Computed values

crystal	symmetry	functional	net magnetization [μB/atom]
In2Co	P4/mmm	DFT (r2SCAN)	0.04